Simulation summary

Task: estimate the r2SCAN+SOC result for intermetallic Mg4La2IrRh (Amm2, No. 38) (remark: doubtful: it includes the strain energy of another functional's geometry).
Answer: ΔHf -0.5 eV/atom

Task: estimate the DFT-LDA result for ScGaAl8N10 (scandium gallium aluminum nitride) (C2/m, No. 12) (remark: doubtful: it includes the strain energy of another functional's geometry).
Answer: ΔHf -1.5 eV/atom

Task: estimate the r2SCAN+SOC result for Ir2RhAl8 (Immm) (remark: doubtful: it includes the strain energy of another functional's geometry).
Answer: ΔHf -0.7 eV/atom

Task: estimate the HSE06 hybrid DFT result for AsBiO5Pb (P-1, No. 2).
Answer: ΔHf -1.3 eV/atom